Formula & Symmetry & System & Theory & Remark & Result \\
\hline
bismuth diselenide & C2/m, #12 & - & GLLB-SC & - & hole effective mass m$_h$* harmonically averaged over directions 0.276 mₑ \\
BaLaPt$_4$ & F$\bar{4}$3m, #216 & - & r2SCAN & without LO-TO splitting & top zone-centre optical mode 183 cm-1 \\
HgZnO2 & R-3m & -2.4% biaxial strain in the (10-10) plane & DD-r2SCANH & doubtful: a label or description may not fit the structure that was computed & calculated smallest valence-to-conduction band gap at the same k-point 3.024 eV \\
Ag$_3$P$_{11}$ & Cm, #8 & +1% (100) biaxial strain & r2SCAN & - & threshold energy for strong absorption (10 per micrometer) 2.000 eV; reflectivity at 589 nm 37.65 %; real refractive index (589 nm) 4.082; optical constant k at λ = 589 nm 0.600; real refractive index (193 nm) 1.851; optical constant k at λ = 193 nm 2.130 \\